First-principles data

## amorphous multicomponent oxide with In, Ga and Zn cations in a mole ratio of 1:3:6, Zn atom (neighbours O at 1.95, 1.97, 2.03 and 2.12 Å; H at 2.11 Å; nearest metal Zn at 2.91 Å; 2.11 Å from the defect) at interstitial H (charge 0; as H on metal; nearest metals Zn at 1.8 Å, Zn at 1.8 Å, Zn at 2.1 Å, Zn at 2.4 Å and Ga at 3.0 Å)
HSE06 on r²SCAN geometries results
remark: a learned potential made the glass; the structure isn't a minimum in HSE06; the isotropic part lacks core polarization; this form is never the stable one in HSE06
isotropic ⁶⁷Zn hyperfine coupling constant: -14.0 MHz
principal ⁶⁷Zn hyperfine coupling constant of smallest magnitude: -11.2 MHz
⁶⁷Zn hyperfine principal value (intermediate in magnitude): -14.5 MHz
⁶⁷Zn hyperfine coupling Azz (largest-magnitude principal value): -16.5 MHz

## bare TiN(100), MoF6 adsorbed on a full inhibitor layer of acetic acid (bound by AcOH → C2H3O2* + ½ H2; 5.6 per nm²), 1.78 nm² cell
transition-state theory on optB88-vdW//r²SCAN+rVV10 results
remark: not checked against measurements; each molecule is taken to wait as the bound ion; its electronic state is in doubt; the adsorbed precursor is ionized, so this holds only at about one per cell; with estimated vibrations
Arrhenius activation energy of molecular desorption at 400 °C: 1.50 eV
log10 of the molecular desorption rate constant in s⁻¹ at 250 °C: 0.9
log10 of the molecular desorption rate constant in s⁻¹ at 400 °C: 4.1
log10 of the molecular desorption rate constant in s⁻¹ at 550 °C: 6.1

## surface reaction SiHN(CH₃)₂* → SiN(CH₃)₂* + H* on the Si-terminated PtSi(011) surface (axes b < a < c)
r²SCAN+rVV10//rev-vdW-DF2 results
remark: the same calculation in rev-vdW-DF2 missed its lab check
forward activation barrier from the adsorbed reactant: 0.64 eV

## cristobalite-like GeSe2 (I-42d), Al on Ge's site
DD-RSH-CAM results
remark: a lower state may be missing; a further charge may be stable; this method missed its lab check
upper limit of the stable charge-state range: 1 e
lower limit of the stable charge states: -1 e

## CH₂CHCH_ads → CHCHCH_ads + H_ads on silicon-terminated CoSi₂(111)
r²SCAN+rVV10//rev-vdW-DF2 results
remark: not checked against measurements
reaction energy E_rxn, non-interacting separate adsorbates: 0.05 eV

## bare Cu(111), reaction [C4H10O3P]* + MoO2Cl2 → Cl* + [C4H10O3P]MoO2Cl* at a full inhibitor layer of butylphosphonic acid (bound by BuPO3H2 → PC4H10O3* + ½ H2; 5.4 per nm²), 1.48 nm² cell
rev-vdW-DF2//r²SCAN+rVV10 results
remark: not checked against measurements; a chelated product may be lower
final-state energy with products adsorbed, relative to reactants at infinite separation: -0.15 eV

## the aqueous cleavage of the Si-N bond of Si(NH2)3-NHSiF3 (a cluster model of silicon nitride) by water, 3 further explicit waters, in pure water, associative path
r²SCAN-D4/SMD//B3LYP-D4 results
remark: this method missed its lab check
Gibbs free energy of the reactant complex relative to the separated reactants at 25 °C: 7.6 kJ mol⁻¹
Gibbs free energy change at 25 °C from the separated reactants to transition state 1 (Si-O bond-forming step): 70.2 kJ mol⁻¹
Gibbs free energy of the first intermediate (adduct) relative to the separated reactants at 25 °C: 62.9 kJ mol⁻¹
second-intermediate free energy referenced to the free reactants (adduct, 25 °C): 0.9 kJ mol⁻¹
Gibbs energy ΔG of the Si–N bond-breaking transition state TS3 at 25 °C referenced to infinitely separated reactants: 63.8 kJ mol⁻¹
ΔGPC relative to isolated reactants (T = 25 °C): -57.3 kJ mol⁻¹

## Mo(NMe2)4 adsorbed on Ru(0001), with a quarter layer of O in hcp hollows (2×2), coverage 0.99 per nm², intact
r²SCAN+rVV10 results
remark: partly dissociated, with a bond stretched by over 18%
shortest Mo-Ru bond length between adsorbate and surface: 2.48 Å
shortest N-Ru bond length between adsorbate and surface: 2.24 Å
shortest Mo-O bond length between adsorbate and surface: 2.15 Å
largest change in d(Mo–N) from the free to the adsorbed molecule: 0.405 Å
largest change in d(C–N) from the free to the adsorbed molecule: 0.023 Å
largest change in d(C–H) from the free to the adsorbed molecule: -0.016 Å

## gas-phase dissociative ionization e⁻ + YCp3 → YCp2 + Cp⁺ + 2 e⁻
ωB97M-V//ωB97X-D3(BJ) results
remark: not checked against measurements
0 K thermochemical threshold energy: 12.49 eV

## near-interface V_O in a Hf₀.₅Zr₀.₅O₂/SiO₂/Si(001) heterostructure, 2.8 Å into the amorphous Hf0.5Zr0.5O2 from interface 3, the second interface of SiO2 with Hf0.5Zr0.5O2, at a site bonded to 1 Hf + 3 Zr
TASK results
remark: one site in one model; a metastable level in HSE06; the same calculation in HSE06 missed its lab check
Et − Ev (+1/0), Si: 0.17 eV

## Cu₂O(100) with 5.6×10¹⁴ cm⁻² bridging OH (copper native oxide model), reaction HfCpCl3 → Hf(C5H5)Cl2* + Cl* (with one of the surface's OH pulled off it and onto the Hf, so that the unit has no bond to the surface; HfCpCl3 = trichloro(cyclopentadienyl)hafnium), cell footprint 1.43 nm²
rev-vdW-DF2//r²SCAN+rVV10 results
remark: r2SCAN+rVV10 missed its lab check on barriers; an approximate top, which may be no true saddle; includes a rearrangement of the surface
activation barrier from the adsorbed state: 0.05 eV

## first intermediate in the aqueous cleavage of the Si-O bond of SiF3-OSO2OH (a cluster model of SiO2 in sulfuric acid) by acid hydrolysis with H3O⁺, 3 further explicit waters, etchant at 1 mol/L, associative path; at this point: adduct
B3LYP-D4/C-PCM results
Si–O distance to the leaving group: 1.653 Å

## gas-phase dissociation GeF(dmamp)⁺ → Ge(dmamp)⁺ + F, dmamp: 1-dimethylamino-2-methyl-2-propoxo
ωB97M-V//ωB97X-D3(BJ) results
remark: not checked against measurements
reaction energy for dissociation at 0 K: 2.76 eV

## polar orthorhombic (Pca2_1) ZrO₂, Gd on 6.25% of cation sites, Sc on 6.25% of cation sites, compensating O vacancies on 3.12% of O sites, unstressed, one Zr₂₈Gd₂Sc₂O₆₂ SQS, uniform polarization inversion, SA-type oxygen displacement across the cation planes, Pbcm structure on the path
HSE06 on r²SCAN+rVV10 geometries results
remark: not checked against measurements; a more distorted form of the stress-free polar phase is lower
ferroelectric switching barrier: 164.6 meV per formula unit

## a 4-atom Bi cluster on Si(111), with one H on each top Si atom, lowest form found, unreacted with the surface
HSE06+D3(BJ)//r²SCAN+rVV10 results
remark: the same calculation in r2SCAN+rVV10 missed its lab check
binding energy per atom relative to free atoms (positive = bound): 2.25 eV
binding energy relative to separate adsorbed clusters of 2 and 2 atoms (positive if bound): 3.37 eV

## the gas-phase reaction ZnMe(NHtBu) → ZnMe(NH2) + Me2C=CH2
ωB97M-V//PBE0-D3(BJ) results
remark: not checked against measurements
ΔH_298K for the reaction: 60.4 kJ mol⁻¹
G(products) − G(reactants) at 298 K and 1 bar: 8 kJ mol⁻¹
G(products) − G(reactants) at 500 K and 1 bar: -29 kJ mol⁻¹
G(products) − G(reactants) at 700 K and 1 bar: -65 kJ mol⁻¹